First-principles data

| compound | case | method | largest harmonic wavenumber [cm⁻¹] |
|---|---|---|---|
| aqueous [Pt(C3H4N2)(H2O)3]²⁺ | square planar, singlet, ligand bound by 1 ring N, protonated at ring N; ligand, in any protonation state: imidazole | B3LYP-D4/C-PCM with no outer waters | 3770 |
| [SiO(H₂SiO₄)(H₃SiO₄)(OH)]²⁻ dianion in the aqueous phase | tetrahedral, singlet, ligand bound by 2 O, protonated at O ×5; ligand, in any protonation state: silicate | B3LYP-D4/C-PCM with no outer waters | 3821 |
| [TaO(C₃H₇NO₂)(OH)₃(H₂O)] in water | distorted octahedral, singlet, ligand bound by 1 carboxyl O, protonated at amine N; ligand, in any protonation state: L-alaninate | B3LYP-D4/C-PCM with no outer waters | 3827 |
| [Sn(OH)₂(H₂O)] in water | distorted trigonal pyramidal, singlet | B3LYP-D4/C-PCM with no outer waters | 3807 |
| [TiOF₄]²⁻ dianion in the aqueous phase | distorted square-pyramidal environment, total spin 0 | B3LYP-D4/C-PCM with no outer waters | 909 |
| [Fe(C₂H₈N₂)(H₂O)₄]2+ in water | octahedral, quintet, ligand bound by 2 amine N; ligand, in any protonation state: ethylenediamine | B3LYP-D4/C-PCM with no outer waters | 3835 |
| aqueous [Al(C5H8NO4)(OH)(H2O)4]⁺ | octahedral, singlet, ligand bound by 1 carboxyl O, protonated at amine N; ligand, in any protonation state: L-glutamate | B3LYP-D4/C-PCM with no outer waters | 3849 |
| monoanion [Sb(C₄H₃O₆)(OH)]⁻ in water solution | distorted trigonal pyramidal, singlet, ligand bound by 1 alcohol O and 1 carboxyl O, protonated at alcohol O; ligand, in any protonation state: L-tartrate | B3LYP-D4/C-PCM with no outer waters | 3507 |
| [Ni(OH)₄]²⁻ dianion in the aqueous phase | distorted tetrahedral, triplet | B3LYP-D4/C-PCM with no outer waters | 3809 |
| [Pb(NH₃)(H₂O)₅]2+ in water | distorted pentagonal pyramidal, singlet | B3LYP-D4/C-PCM with no outer waters | 3840 |
| [Ta(CH₄N₂O)(OH)₅] in water | octahedral, singlet, ligand bound by 1 carbonyl O; ligand, in any protonation state: urea | B3LYP-D4/C-PCM with no outer waters | 3839 |
| [SnF₄(OH)₂]²⁻ dianion in the aqueous phase | six-coordinate octahedral, total spin 0 | B3LYP-D4/C-PCM with no outer waters | 3798 |
| aqueous [Ge(OH)(H2O)3]⁺ | seesaw, singlet | B3LYP-D4/C-PCM with no outer waters | 3819 |
| [Ni(C₃H₄N₂)₂(H₂O)₄]2+ in water | octahedral, triplet, ligand bound by 2 ring N, protonated at ring N ×2; ligand, in any protonation state: imidazole | B3LYP-D4/C-PCM with no outer waters | 3831 |
| [Fe(NH₃)₄(H₂O)₂]³⁺ complex in water | sextet state, octahedral geometry | B3LYP-D4/C-PCM with no outer waters | 3794 |
| [Sc(C₂H₆O₇P₂)(H₂O)₅]+ (solvent: water) | capped trigonal prismatic, singlet, ligand bound by 2 phosphoryl O, protonated at alcohol O and phosphoryl O ×2; ligand, in any protonation state: 1-hydroxyethane-1,1-diphosphonate | B3LYP-D4/C-PCM with no outer waters | 3830 |